C10H13N3O3 (P21) / r²SCAN+rVV10 / H–N nearest-neighbor distance: 1.02 Å / C–H nearest-neighbor distance: 1.08 Å / C–O nearest-neighbor distance: 1.23 Å / O–N nearest-neighbor distance: 1.24 Å / C–N nearest-neighbor distance: 1.36 Å